Simulation summary

We ran r2SCAN+SOC on Lu2S in P63mc, #186 and found that its enthalpy of formation is -1.39 eV atom⁻¹. When Sn4NiIr in P4/mmm, #123 is calculated with HISS, the density of states N(E) averaged over approximately EF ± 0.2 eV is 0.234 states/eV per atom. When Cu3Mg2P in R-3m, #166 (same cell size and shape as Mg2Cu3As) is calculated with DFT-PBEsol, the calculated E_gap is 0.00 eV. We ran hybrid DFT (HSE06) on tantalum tetratelluride in P4/mcc, #124 (under +3.38% shear between [110] and [001]) and found that its strain energy per atom is 1.629 meV/atom and its shear stress τ is 0.525 GPa.